Simulation summary

compound; space group; system; theory; remark; result
HfZrO4 (hafnium zirconate); P21; point defect Ar_i, alloy with ordered site occupancies; r2SCAN; the guest may have taken a host atom's site; distance from the Ar atom to its nearest neighbour, Hf (charge +2) 2.44 Å
zinc-blende indium monophosphide; F-43m; point defect Re_In, charge-state-specific ground-state geometry; DD-r2SCAN; -; isotropic principal value of the elastic dipole (positive if it expands the crystal) (charge 0) -6.4 eV
amorphous Al2O3 with a surface fluorine density of 7.2 nm⁻²; -; I atom (bonded to Si, and to Al of the surface) of intact adsorbed SiH2I2, surface coverage 0.90 nm⁻²; HSE06 ΔSCF on r2SCAN+rVV10 geometries; "its lab check passed, but had no case like this; one small patch, and a learned potential made the glass; the surface is metastable, as it has a lower form"; core-level I 3d5/2 binding energy (from the vacuum level of the adsorbate-free surface, calibrated to one measured line) 627.13 eV
aminated monoclinic HfO2(001), with 3.8 bridging NH2 and 3.8 bridging OH per nm²; -; band of the twist of NH2 bonded to two Hf (one mode per cell) at the reacting site after the step N-H* + MoO2Cl2 → N-MoO2Cl* + HCl, 1.1 nm² cell; rev-vdW-DF2; "such values missed their lab check in r2SCAN+rVV10; the product may have lower forms"; harmonic wavenumber 679 cm-1
reaction MoO2(acac)2* → MoO2(acac)* + acac* on Mo(321) precovered with 16.2 B per nm²; -; 1.67 nm² cell, acac: acetylacetonate; RPBE//rev-vdW-DF2; the barrier may be too high, as the path starts above the reactants' lowest state; "activation barrier from the adsorbed reactant 1.65 eV; energy of the transition state relative to the gas-phase reactant 0.38 eV"
Si–N bond-breaking reaction between HF2⁻ and a cluster mimicking silicon nitride (Si(NH2)3-NH2) under aqueous conditions; -; no extra explicit H2O, [etchant] = 1 M, associative mechanism; DLPNO-CCSD(T)/CBS//B3LYP-D4 plus ωB97M-V/SMD solvation; "this method missed its lab check; with so few waters the separated reactants lie too high, so the etchant seems too reactive"; "Gibbs energy of the reactant complex relative to the separated reactants (25 °C) 19.6 kJ/mol; Gibbs energy of the first transition state relative to the separated reactants (Si-F forms, 25 °C) 72.9 kJ/mol; Gibbs energy of the first intermediate relative to the separated reactants (adduct, 25 °C) 0.3 kJ/mol; Gibbs energy of the second intermediate relative to the separated reactants (adduct, 25 °C) 0.6 kJ/mol; Gibbs energy of the second transition state relative to the separated reactants (Si-N breaks, 25 °C) 25.8 kJ/mol; Gibbs energy of the product complex relative to the separated reactants (25 °C) -47.8 kJ/mol"
polar Pca2_1 Hf0.5Zr0.5O2(001) slab between the (110) faces of two molybdenum electrodes shorted together; -; 8 cation planes thick, ordered alloy, bcc Mo strained to fit the film, abrupt single-domain model, polarization counted from cubic fluorite, with 1 O added for each outermost cation at its top interface; TASK on r2SCAN+rVV10 geometries; "not checked against measurements; such voltages were far off in lab checks, mostly with the wrong sign"; built-in voltage (top electron barrier minus bottom, at zero displacement field) 0.29 V
amorphous 2:1:1 indium-gallium-zinc oxide; -; "O atom (neighbours Ga at 1.92 Å (which has 4 O), Zn at 2.13 Å (4 O), Zn at 2.13 Å (4 O), In at 2.28 Å (4 O); 4.52 Å from the defect) at an O vacancy (charge +1; the missing O was bonded to 2 In, 1 Ga and 1 Zn; nearest metals Ga at 2.2 Å, Zn at 2.2 Å, In at 2.4 Å, In at 2.7 Å and In at 3.2 Å)"; HSE06 on r2SCAN geometries; "a learned potential made the glass; this form is never the stable one in HSE06"; "net s spin on the atom (in its PAW sphere) 0.007 electrons; net p spin on the atom (in its PAW sphere) 0.044 electrons"
Si–N bond-breaking reaction between H2PO4⁻ and a cluster mimicking silicon nitride (Si(NH2)(OH)2-NHSiH3) under aqueous conditions; -; plus 3 explicit H2O, etchant conc. 1 M, proceeding associatively; r2SCAN-D4/SMD//B3LYP-D4; "this method missed its lab check; the change with temperature is unreliable; probably overstates the barrier, as another protonated group would leave first; ωB97M-V's Si-N barriers are far below those from measured etch rates"; "log10 of the Eyring rate per bond in s⁻¹ (80 °C, 1 mol/L of etchant) 8.0; log10 of the Eyring rate per bond in s⁻¹ (160 °C, 1 mol/L of etchant) 7.4"
adsorbate-free Ag(111) surface; -; ordered monolayer of the alkyne C6H10 (R-C≡CH → RCC* + ½ H2, R = butyl); BEEF-vdW on rev-vdW-DF2 geometries; "not checked against measurements; a small difference, which magnifies errors"; "reaction energy per added molecule (on going from 3.97 to 4.63 per nm², negative if favourable) 0.1 eV; reaction energy per added molecule (on going from 4.63 to 5.56 per nm², negative if favourable) 0.0 eV"
amorphous InGaZnO4 (cooled at 3 K/ps); -; "Ga atom (bonded to 5 O; 3.99 Å from the defect) at an O vacancy with one H 2.3 Å away (charge -1; as H on metal; the missing O was bonded to 2 In and 1 Ga; the metals nearest to the vacant site are Ga at 1.4 Å, In at 1.8 Å, In at 2.2 Å, Ga at 3.3 Å and Zn at 3.5 Å)"; r2SCAN; "such values missed their lab check; a learned potential made the glass; metals trap two of the electrons, and in HSE06 such forms are almost never as stable as charge +1"; "quadrupole coupling C_Q of ⁷¹Ga -10.6 MHz; field-gradient asymmetry η 0.32"
amorphous ternary oxide containing gallium and zinc in a mole ratio of 2 to 1; -; "O atom (bonded to 2 Ga and 1 Zn; 3.67 Å from the defect) at interstitial H (charge +1; as a hydroxyl; nearest metals Zn at 2.4 Å, Ga at 2.5 Å, Ga at 2.8 Å, Ga at 2.8 Å and Ga at 2.9 Å)"; r2SCAN; "not checked against measurements; a learned potential made the glass; includes a lasting rearrangement of the glass; without the cell's charged background, about 0.2 eV higher per unit of positive charge; with the core hole its sign may differ"; "initial-state O 1s binding-energy shift (relative to its element's mean in the defect-free film) -0.56 eV; initial-state O 1s binding-energy shift (relative to the same atom without the defect) -0.27 eV"
ZrN (zirconium(III) nitride); Fm-3m; relaxed shear on the (110) plane in the [1-10] direction at a fixed hydrostatic pressure of −2 GPa, stress and strain measured from equilibrium at that pressure; RPBE; past the first instability in r2SCAN; "true shear stress (at 14% shear strain) 20.6 GPa; true shear stress (at 17.5% shear strain) 21.1 GPa; true shear stress (at 21% shear strain) 20.6 GPa"
cleavage of Si2Cl6* into SiCl2SiCl3* + Cl* on a CoSi2(111) slab terminated by Si and pre-covered by 1.8 PF3 per nm²; -; lateral cell area: 1.12 nm²; harmonic transition-state theory on rev-vdW-DF2; "this method missed its lab check on clean surfaces' barriers; may be too fast, as any rise to the separated fragments isn't counted"; "log10 of the forward rate constant in s⁻¹ (200 °C) 0.7; log10 of the forward rate constant in s⁻¹ (300 °C) 2.8; log10 of the forward rate constant in s⁻¹ (400 °C) 4.2; log10 of the reaction probability per collision from the gas (300 °C, if the layer doesn't block it) -9.2"
gaseous WCl4(NEt2); -; name: tetrachloro(diethylamido)tungsten; ωB97M-V//ωB97X-D3(BJ); not checked against measurements; adiabatic electron affinity 3.00 eV
reaction Rh(EtCp)(cod)* → Rh(EtCp)* + cod* on Rh(211) precovered with 1.1 (EtCp) per nm²; -; 1.78 nm² cell, cod: 1,5-cyclooctadiene; rev-vdW-DF2; "this method missed its lab check on clean surfaces' barriers; DFT didn't follow the whole path"; energy of the transition state relative to the gas-phase reactant -2.49 eV
splitting of Ir(CH2CHCH2)3* into Ir(CH2CHCH2)2* and CH2CHCH2* on the (211) face of iridium with preadsorbed hydrogen at 5.5 × 10¹⁴ cm⁻²; -; lateral cell area: 1.82 nm²; optB88-vdW//rev-vdW-DF2; the same calculation in rev-vdW-DF2 missed its lab check on clean surfaces' barriers; "activation barrier from the adsorbed reactant 0.23 eV; energy of the transition state less that on the clean surface, both relative to the gas 2.00 eV"
ZrSi2 (zirconium disilicide); Cmcm; anti-site disordering, degree of long-range order η = 0.76, 1 for perfect order, 0 for a random alloy; r2SCAN on PBEsol geometries; the lattice partly rebuilt itself on relaxing; "density of states at the Fermi level 0.29 states/(eV atom); energy above the perfect crystal 0.232 eV/atom"
HfO2/SiO2/Si(110); -; "Hf atom (bonded to 5 O at 2.02 to 2.11 Å; 3.3 Å from the defect's centre; 3.5 Å into the amorphous HfO2 from the SiO2/HfO2 interface nearest the channel's lower face) at interstitial H (charge +1; 5.2 Å into the amorphous HfO2 from the SiO2/HfO2 interface nearest the channel's lower face) in a stack"; HSE06 ΔSCF; "atoms' shifts narrowly missed their lab check; one small model of the interface; includes a wider rearrangement of the stack; without the defect, a final state kept from drawing electrons into an empty level; a final state kept from drawing electrons into an empty level; the frozen core made Hf's shifts 21% too large in test molecules"; core-level Hf 4f binding-energy shift (relative to the same atom without the defect) 0.78 eV
polar Pca2₁ phase of ZrO2 with 6.25 cat.% Sn; -; film constrained in plane to the (001) net of the polar phase, biaxially strained by -2%, own lowest-energy orientation, alloy modeled by one Zr30Sn2O64 SQS; r2SCAN+rVV10; -; "mean Bader charge of Sn 2.59 e; mean Bader charge of Zr 2.69 e; mean Bader charge of O -1.34 e"
bixbyite scandium(III) oxide; -; (Zr_Sc + Zr_Sc) complex, charge-state-specific ground-state geometry; r2SCAN; not checked against measurements; "relaxation volume (charge 0) 6.3 Å³; slope of the formation energy with tensile biaxial strain in the (001) plane (charge 0, minimum over orientations) -87 meV/%; slope of the formation energy with tensile biaxial strain in the (001) plane (charge 0, maximum over orientations) -70 meV/%; slope of the formation energy with tensile strain under uniaxial stress along [110] (charge 0, minimum over orientations) -52 meV/%; slope of the formation energy with tensile strain under uniaxial stress along [110] (charge 0, maximum over orientations) -14 meV/%"
homogeneous gas reaction in which WOF4 and SiH2I2 swap ligands to yield WOF3I and SiH2FI; -; -; PW6B95-D3(BJ)//ωB97X-D3(BJ); not checked against measurements; activation enthalpy at 298 K (from separated reactants, singlet path) 41.9 kJ/mol
an extra Ti atom in amorphous TiB2; -; relaxed from the largest voids, mean over sites; RPBE on r2SCAN geometries; "the same calculation in r2SCAN missed its lab check; a learned potential made the glass; the glass settled further at some sites; single hops understate the barrier to diffusion"; "barrier of the easiest single hop 2.75 eV; solution energy at the easiest hop's saddle (against bulk Ti) 1.32 eV"
otherwise H-terminated Si(110); -; band of the bend of SiH bonded to three Si (4 modes per cell) at the reacting site after the step Br* + H* → HBr(g) (at two bonded surface atoms (Ge-Br and Ge-H)), A_cell = 1.3 nm²; r2SCAN+rVV10; the product may have lower forms; "harmonic wavenumber (intensity-weighted mean) 626 cm-1; harmonic wavenumber with D in place of H 468 cm-1"
O dangling bond, one Ge back-bond, near the GeO2/Ge(110) interface; -; 1.6 Å deep in a-GeO2, measured from interface 1; HSE06; "one site in one model; shallow levels aren't counted; the defect moves or rebonds away from this site; a nearby site is lower; a lower state of another sort isn't counted; its rebonding leaves an atom further out short of a bond"; "stable charge with the Fermi level at the VBM of Ge 0.00 e; stable charge with the Fermi level at the CBM of Ge -1 e"
gaseous FeBr; -; name: iron monobromide; G0W0@ωB97X-D3(BJ)//ωB97X-D3(BJ); "not checked against measurements; a ground state's spin is unsure"; "binding energy of occupied level 1 (counted from the highest, with levels of like energy grouped) 8.0 eV; binding energy of occupied level 2 (counted from the highest, with levels of like energy grouped) 10.4 eV; binding energy of occupied level 3 (counted from the highest, with levels of like energy grouped) 10.5 eV; binding energy of occupied level 4 (counted from the highest, with levels of like energy grouped) 10.5 eV; binding energy of occupied level 5 (counted from the highest, with levels of like energy grouped) 11.8 eV; binding energy of occupied level 6 (counted from the highest, with levels of like energy grouped) 11.9 eV"
GaSb (gallium(III) antimonide); F-43m; under (111)[11-2] shear, all other stress components relaxed; HSE06 on r2SCAN geometries; on a coarse k-mesh that may miss the band edges; band gap (at r2SCAN's highest stress) 0.00 eV
aqueous-phase conversion of [Co(C10H13N2O8)(H2O)]⁻ to [Co(C10H12N2O8)(H2O)]²⁻ with release of H⁺; -; ligand, in any protonation state: ethylenediaminetetraacetate; PBE0-D3(BJ)/SMD//B3LYP-D4 with no outer waters and a literature proton hydration energy; "the same calculation in ωB97M-V/SMD missed its lab check; the method's mean absolute error on like measurements is 4.1 log units"; pKa at 25 °C 5.3
α-cristobalite SiO2(101) with 4.9 Cl per nm²; -; recoil ejection of Si from the surface, kick along the outward normal to the Si atom, which has 4 Si-O bonds to the surface and lies 3.37 Å below the highest atom, 1.63 nm² cell at 0 K, one trajectory after a recoil of 28.59 eV, the departing fragment being the kicked atoms with any ligands that hung on them, less any that have broken away; r2SCAN molecular dynamics; -; "kinetic energy of the departing fragment along the normal (at 40.45 fs) 4.04 eV; kinetic energy of the departing fragment along the normal (at 49.3 fs) 3.38 eV; kinetic energy of the departing fragment along the normal (at 61.23 fs) 2.37 eV; kinetic energy of the departing fragment along the normal (at 76.14 fs) 1.13 eV; kinetic energy of the departing fragment along the normal (at 101 fs) 0.22 eV; kinetic energy of the departing fragment along the normal (at 132.15 fs) 0.89 eV"
Ga on Mo's site in free-standing monolayer 2H-MoTe2; -; -; dielectric-dependent range-separated hybrid r2SCAN; such values missed their lab check; "transition level above valence band (+1/0) 0.36 eV; transition level below conduction band (+1/0) 1.55 eV; transition level relative to the vacuum level (+1/0) -5.04 eV; transition level above valence band (0/-1) 1.05 eV; transition level below conduction band (0/-1) 0.85 eV; transition level relative to the vacuum level (0/-1) -4.35 eV"
the reaction Si2Cl6* → 2 SiCl3* on Si-terminated NbSi2(10-12) precovered with 5.2 I per nm²; -; 1.53 nm² cell; RPBE//rev-vdW-DF2; "the clean surface's value is doubtful; only an estimate, as no saddle converged; it binds differently on the clean surface"; energy of the transition state less that on the clean surface, both relative to the gas 1.68 eV
Ge(100)-(2×1)-H with H–Ge–Ge–H dimers, after uptake of 18.8 O per nm²; -; A = 1.28 nm² per surface cell; r2SCAN+rVV10; a rebuilt layer, which a real surface needn't reach; number of broken back bonds in the cell 18